Compound & Space group & Case & Method & Average nearest-neighbor outward relaxation at the defect site [Å] & Largest atomic shift in the host crystal [Å] \\
\hline
MoNbZrN$_3$ & No. 164 & neutral Mo-on-Nb antisite (Mo$_{Nb}$), 48-atom cell & r2SCAN & -0.018 & 0.025 \\
Zn$_2$HgS$_2$Se & No. 160 & neutral vacant S site (Va$_{S}$) (next to 1 Hg and 3 Zn), 24-atom cell & r2SCAN & -0.149 & 1.734 \\